## Al2SiO5 in non-crystalline form, reaction Si-O + NH3 → Si-NH2 + H-O of one molecule with one Si-O bond, at one 1.6 Å bond picked for a low product, with the attacked Si bonded to 4 O, and the leaving O to 1 Si and 1 Al at an angle of 156° to the bond, with the molecule beside it, before it reacts
r2SCAN+rVV10 results
remark: a learned potential made the glass; other bonds change too
Si···O separation of the attacked centre and the leaving atom: 1.60 Å
interatomic distance from the attacked Si center to the N of the reacting molecule: 4.78 Å
distance d(N–H) between the molecule's N and the H being transferred: 1.02 Å
interatomic distance between the departing O and the migrating H: 3.71 Å

## BPSG dielectric containing three boron and two phosphorus atoms per 14 silicon atoms (represented by Si28B6P4O75), reaction Si-O + H2O → Si-OH + H-O of one molecule with one Si-O bond, reactant geometry with the molecule by one typical bond, r(Si–O) = 1.62 Å, θ(Si–O–Si) = 143°, CN(attacked Si) = 4 O, CN(leaving O) = 2 Si
r2SCAN+rVV10 results
remark: the glass is a bond-switching model
Si···O separation of the attacked centre and the leaving atom: 1.62 Å
interatomic distance from the attacked Si center to the O of the reacting molecule: 2.79 Å
distance d(O–H) between the molecule's O and the H being transferred: 0.97 Å
interatomic distance between the departing O and the migrating H: 2.88 Å

## organosilicate glass (SiCOH) with two methyl groups to three Si (modelled as Si27C18O45H54), reaction Si-O + HBr → Si-Br + H-O of one molecule with one Si-O bond, at one 1.65 Å bond picked for a low transition state, with the attacked Si bonded to 3 O and 1 C, and the leaving O to 2 Si at an angle of 127° to the bond, at the transition state
r2SCAN+rVV10 results
remark: the glass is a bond-switching model
Si···O separation of the attacked centre and the leaving atom: 2.01 Å
interatomic distance from the attacked Si center to the Br of the reacting molecule: 2.52 Å
distance d(Br–H) between the molecule's Br and the H being transferred: 2.18 Å
interatomic distance between the departing O and the migrating H: 0.98 Å

## Hf2Si2O5N2 in non-crystalline form, reaction Si-O + H2O → Si-OH + H-O of one molecule with one Si-O bond, at one 1.7 Å bond picked as typical, with the attacked Si bonded to 3 O and 1 N, and the leaving O to 2 Si and 1 Hf at angles of 121° and 127° to the bond, in the product
r2SCAN+rVV10 results
remark: a learned potential made the glass; other bonds change too
Si···O separation of the attacked centre and the leaving atom: 3.15 Å
interatomic distance from the attacked Si center to the O of the reacting molecule: 1.72 Å
distance d(O–H) between the molecule's O and the H being transferred: 2.47 Å
interatomic distance between the departing O and the migrating H: 0.99 Å

## low-density amorphous form of SiO2, reaction Si-O + H2O → Si-OH + H-O of one molecule with one Si-O bond, reactant geometry with the molecule by one typical bond, r(Si–O) = 1.61 Å, θ(Si–O–Si) = 146°, CN(attacked Si) = 4 O, CN(leaving O) = 2 Si
r2SCAN+rVV10 results
remark: the glass is a bond-switching model
Si···O separation of the attacked centre and the leaving atom: 1.61 Å
interatomic distance from the attacked Si center to the O of the reacting molecule: 3.77 Å
distance d(O–H) between the molecule's O and the H being transferred: 0.97 Å
interatomic distance between the departing O and the migrating H: 5.28 Å

## amorphous Si4O5N2, reaction Si-O + NH3 → Si-NH2 + H-O of one molecule with one Si-O bond, at one 1.67 Å bond picked for a low transition state and for a low product, with the attacked Si bonded to 3 O and 1 N, and the leaving O to 2 Si at an angle of 91° to the bond, in the product
r2SCAN+rVV10 results
remark: a learned potential made the glass; other bonds change too
Si···O separation of the attacked centre and the leaving atom: 3.13 Å
interatomic distance from the attacked Si center to the N of the reacting molecule: 1.74 Å
distance d(N–H) between the molecule's N and the H being transferred: 3.40 Å
interatomic distance between the departing O and the migrating H: 0.97 Å

## amorphous fluorinated silicon oxide (SiOF) with 7 at.% fluorine (simulation cell Si36F8O68), reaction Si-O + HF → Si-F + H-O of one molecule with one Si-O bond, in the cleavage product of an individual 1.63 Å Si–O bond chosen for a low-lying transition state, target Si bearing 4 O, departing O shared by 2 Si, bridging angle 132°
r2SCAN+rVV10 results
remark: the glass is a bond-switching model
Si···O separation of the attacked centre and the leaving atom: 3.16 Å
interatomic distance from the attacked Si center to the F of the reacting molecule: 1.59 Å
distance d(F–H) between the molecule's F and the H being transferred: 2.06 Å
interatomic distance between the departing O and the migrating H: 0.96 Å

## amorphous SiOₓ with x = 1.5 (modelled as Si44O66), reaction Si-O + H2O → Si-OH + H-O of one molecule with one Si-O bond, at one 1.64 Å bond picked for a low transition state, with the attacked Si bonded to 3 O and 1 Si, and the leaving O to 2 Si at an angle of 141° to the bond, in the product
r2SCAN+rVV10 results
remark: the glass is a bond-switching model
Si···O separation of the attacked centre and the leaving atom: 2.65 Å
interatomic distance from the attacked Si center to the O of the reacting molecule: 1.66 Å
distance d(O–H) between the molecule's O and the H being transferred: 1.65 Å
interatomic distance between the departing O and the migrating H: 0.98 Å

## methylated silica glass (SiCOH) with three Si atoms per methyl group (simulation cell Si30C10O55H30), reaction Si-O + HCl → Si-Cl + H-O of one molecule with one Si-O bond, in the reaction product, for a 1.63 Å bond chosen as representative, where the Si under attack was bound to 3 O and 1 C and the departing O to 2 Si at 144° to the bond
r2SCAN+rVV10 results
remark: the glass is a bond-switching model
Si···O separation of the attacked centre and the leaving atom: 3.52 Å
interatomic distance from the attacked Si center to the Cl of the reacting molecule: 2.08 Å
distance d(Cl–H) between the molecule's Cl and the H being transferred: 2.43 Å
interatomic distance between the departing O and the migrating H: 0.96 Å

## La2Si2O7 in non-crystalline form, reaction Si-O + H2O → Si-OH + H-O of one molecule with one Si-O bond, at one 1.6 Å bond picked as typical, with the attacked Si bonded to 4 O, and the leaving O to 1 Si and 2 La at angles of 124° and 134° to the bond, in the product
r2SCAN+rVV10 results
remark: a learned potential made the glass; other bonds change too
Si···O separation of the attacked centre and the leaving atom: 3.36 Å
interatomic distance from the attacked Si center to the O of the reacting molecule: 1.63 Å
distance d(O–H) between the molecule's O and the H being transferred: 2.69 Å
interatomic distance between the departing O and the migrating H: 0.99 Å

## amorphous SiO2 with one OH group to six Si (modelled as Si36O75H6), reaction Si-O + HF → Si-F + H-O of one molecule with one Si-O bond, at one 1.62 Å bond picked as typical, with the attacked Si bonded to 4 O, and the leaving O to 2 Si at an angle of 131° to the bond, with the molecule beside it, before it reacts
r2SCAN+rVV10 results
remark: the glass is a bond-switching model
Si···O separation of the attacked centre and the leaving atom: 1.62 Å
interatomic distance from the attacked Si center to the F of the reacting molecule: 2.75 Å
distance d(F–H) between the molecule's F and the H being transferred: 0.98 Å
interatomic distance between the departing O and the migrating H: 3.28 Å

## Na2Si2O5 in non-crystalline form, reaction Si-O + H2O → Si-OH + H-O of one molecule with one Si-O bond, at one 1.57 Å bond picked for a low transition state, with the attacked Si bonded to 4 O, and the leaving O to 1 Si and 3 Na at angles of 92°, 100° and 147° to the bond, with the molecule beside it, before it reacts
r2SCAN+rVV10 results
remark: a learned potential made the glass; other bonds change too
Si···O separation of the attacked centre and the leaving atom: 1.57 Å
interatomic distance from the attacked Si center to the O of the reacting molecule: 2.67 Å
distance d(O–H) between the molecule's O and the H being transferred: 0.98 Å
interatomic distance between the departing O and the migrating H: 2.40 Å

## a-SiOC (9 at.% C, H-free, Si42C10O64 supercell), reaction Si-O + HF → Si-F + H-O of one molecule with one Si-O bond, state: pre-reaction complex, site: one bond selected for low TS energy, length: 1.67 Å, attacked Si neighbours: 4 O, leaving O neighbours: 2 Si, bond angle at leaving O: 133°
r2SCAN+rVV10 results
remark: the glass is a bond-switching model
Si···O separation of the attacked centre and the leaving atom: 1.66 Å
interatomic distance from the attacked Si center to the F of the reacting molecule: 4.69 Å
distance d(F–H) between the molecule's F and the H being transferred: 0.95 Å
interatomic distance between the departing O and the migrating H: 4.28 Å

## Si2N2O in non-crystalline form, reaction Si-O + H2 → Si-H + H-O of one molecule with one Si-O bond, in the reaction product, for a 1.64 Å bond chosen as representative, where the Si under attack was bound to 1 O and 3 N and the departing O to 2 Si at 157° to the bond
r2SCAN+rVV10 results
remark: a learned potential made the glass
Si···O separation of the attacked centre and the leaving atom: 2.30 Å
d(Si–H) between the attacked atom and the attacking atom from the molecule: 1.47 Å
internuclear distance r between the attacking and transferred H atoms of the molecule: 2.63 Å
interatomic distance between the departing O and the migrating H: 0.97 Å

## OSG (SiCOH) with a Si-CH2-Si to Si-O-Si ratio of 1:3 (Si32C16O48H32 cell), reaction Si-O + NH3 → Si-NH2 + H-O of one molecule with one Si-O bond, in the cleavage product of an individual 1.62 Å Si–O bond chosen for a low-lying transition state, target Si bearing 4 O, departing O shared by 2 Si, bridging angle 135°
r2SCAN+rVV10 results
remark: the glass is a bond-switching model
Si···O separation of the attacked centre and the leaving atom: 3.17 Å
interatomic distance from the attacked Si center to the N of the reacting molecule: 1.71 Å
distance d(N–H) between the molecule's N and the H being transferred: 1.71 Å
interatomic distance between the departing O and the migrating H: 0.99 Å

## OSG (SiCOH) with one methyl group per Si atom (modeled as Si22C22O33H66), reaction Si-O + H2 → Si-H + H-O of one molecule with one Si-O bond, in the cleavage product of one 1.63 Å bond selected for a low saddle-point energy, between the attacked Si (bonded to 3 O, 1 C) and the leaving O (bonded to 2 Si, bond angle 132°)
r2SCAN+rVV10 results
remark: the glass is a bond-switching model
Si···O separation of the attacked centre and the leaving atom: 3.38 Å
d(Si–H) between the attacked atom and the attacking atom from the molecule: 1.47 Å
internuclear distance r between the attacking and transferred H atoms of the molecule: 2.49 Å
interatomic distance between the departing O and the migrating H: 0.97 Å

## HfSiO4 in non-crystalline form, reaction Si-O + H2O → Si-OH + H-O of one molecule with one Si-O bond, at one 1.68 Å bond picked for a low product, with the attacked Si bonded to 4 O, and the leaving O to 2 Si at an angle of 130° to the bond, with the molecule beside it, before it reacts
r2SCAN+rVV10 results
remark: a learned potential made the glass; other bonds change too
Si···O separation of the attacked centre and the leaving atom: 1.69 Å
interatomic distance from the attacked Si center to the O of the reacting molecule: 3.12 Å
distance d(O–H) between the molecule's O and the H being transferred: 0.97 Å
interatomic distance between the departing O and the migrating H: 2.43 Å

## CaMgSi2O6 in non-crystalline form, reaction Si-O + H2O → Si-OH + H-O of one molecule with one Si-O bond, at one 1.61 Å bond picked for a low transition state, with the attacked Si bonded to 4 O, and the leaving O to 1 Si and 3 Ca at angles of 94°, 105° and 136° to the bond, in the product
r2SCAN+rVV10 results
remark: a learned potential made the glass; other bonds change too; the attacked bond doesn't fully break
Si···O separation of the attacked centre and the leaving atom: 1.74 Å
interatomic distance from the attacked Si center to the O of the reacting molecule: 1.77 Å
distance d(O–H) between the molecule's O and the H being transferred: 2.47 Å
interatomic distance between the departing O and the migrating H: 0.99 Å

## phosphosilicate glass (P/Si molar ratio 0.125, simulated as Si32P4O74), reaction Si-O + H2 → Si-H + H-O of one molecule with one Si-O bond, reactant geometry with the molecule by one typical bond, r(Si–O) = 1.62 Å, θ(Si–O–Si) = 137°, CN(attacked Si) = 4 O, CN(leaving O) = 2 Si
r2SCAN+rVV10 results
remark: the glass is a bond-switching model
Si···O separation of the attacked centre and the leaving atom: 1.63 Å
d(Si–H) between the attacked atom and the attacking atom from the molecule: 4.12 Å
internuclear distance r between the attacking and transferred H atoms of the molecule: 0.75 Å
interatomic distance between the departing O and the migrating H: 4.35 Å

## borosilicate glass with four B to 15 Si (modelled as Si30B8O72), reaction Si-O + H2O → Si-OH + H-O of one molecule with one Si-O bond, at one 1.63 Å bond picked as typical, with the attacked Si bonded to 4 O, and the leaving O to 2 Si at an angle of 140° to the bond, with the molecule beside it, before it reacts
r2SCAN+rVV10 results
remark: the glass is a bond-switching model
Si···O separation of the attacked centre and the leaving atom: 1.63 Å
interatomic distance from the attacked Si center to the O of the reacting molecule: 5.14 Å
distance d(O–H) between the molecule's O and the H being transferred: 0.97 Å
interatomic distance between the departing O and the migrating H: 4.84 Å